DFT results

ScNbZn17 in No. 160
functional: r²SCAN
perceptual lightness L*: 79
CIELAB a* (+ red, − green): 1
CIELAB b*: -1
metric chroma C*_ab: 1

CaSnBi in No. 63
functional: r²SCAN+rVV10
perceptual lightness L*: 85
CIELAB a* (+ red, − green): 1
CIELAB b*: 0.00
metric chroma C*_ab: 1

ordered Cu2In0.5Ga0.5 in No. 216
functional: r²SCAN
perceptual lightness L*: 86
CIELAB a* (+ red, − green): 3
CIELAB b*: 0.00
metric chroma C*_ab: 3

Rh2ZnAl in No. 51
functional: r²SCAN
perceptual lightness L*: 76
CIELAB a* (+ red, − green): 0.00
CIELAB b*: 1
metric chroma C*_ab: 1

Ba4Bi2N in No. 139
functional: r²SCAN+rVV10
perceptual lightness L*: 64
CIELAB a* (+ red, − green): -4
CIELAB b*: 0.00
metric chroma C*_ab: 4

SrCuGaGe2 in No. 119
functional: r²SCAN
perceptual lightness L*: 79
CIELAB a* (+ red, − green): -4
CIELAB b*: 0.00
metric chroma C*_ab: 4

Nb6NiIr in No. 200
functional: r²SCAN
perceptual lightness L*: 85
CIELAB a* (+ red, − green): 0.00
CIELAB b*: 0.00
metric chroma C*_ab: 0.00

ScHf3Al8 in No. 156
functional: r²SCAN
perceptual lightness L*: 80
CIELAB a* (+ red, − green): -1
CIELAB b*: 1
metric chroma C*_ab: 2